[HSE06] TaTeCl (P31m): calculated band gap = 0.82 eV
[HSE06 under pressure (with r²SCAN+rVV10's cells and pressures)] InBa2SbSe5 (Cmc2_1): HSE06 minimum direct gap deformation potential dE_g^dir/d ln V = -0.49 eV
[HSE06+D3] β-PbO (Pbcm): net magnetic moment μ = 0.00 μB/atom
[r²SCAN+U] CoO(OH) (Pmn21): mass per unit volume = 5.58 g/cm3, decomposition energy ΔE_d (compound minus competing phases) = 22 meV/atom; vs experiment: CoO(OH) (R-3m): density = 4.72 g/cm³